Simulation summary

With ωB97M-V//ωB97X-D3(BJ), we obtain for gaseous VCpF⁻ (quintet, anion of: (cyclopentadienyl)fluorovanadium) (remark: the triplet is spin-contaminated, so the true gap may differ much; a ground state's spin is unsure; the ion is at best metastable) a ΔE$_{elec}$(triplet − quintet) of -0.11 eV.